The (001) surface of BiCuW2O8 [P-1] (ending in half a plane of Bi over O) was studied in r²SCAN, where its bulk CBM minus lowest unoccupied surface-state energy equals 0.21 eV and its direction-averaged surface stress (tensile positive) equals 0.3 N/m.

Within HSE06, a Ti_i center in wurtzite gallium nitride [P63mc] is found to have a trap level Et − Ev (3+/4+) of 0.77 eV, a trap depth Ec − Et (3+/4+) of 2.43 eV, a trap level Et − Ev (2+/3+) of 1.79 eV and a trap depth Ec − Et (2+/3+) of 1.41 eV.